Computed values

SiO₂(101) (α-cristobalite, 4.9 single silanols/nm²), reaction O-In(NMe2)2* + H2O → O-In(NMe2)(OH)* + HNMe2 (co-reactant's ligand exchange; following O-H* + In(NMe2)3 → O-In(NMe2)2* + HNMe2; the grafted In is bonded to one O and one OH of the surface), periodic cell with a 1.63 nm² cross section
functional: HSE06-D3(BJ)//r2SCAN+rVV10
remark: the starting surface has a lower form
vacuum-referenced LUMO level of the slab after the step and desorption of any gaseous product: -1.96 eV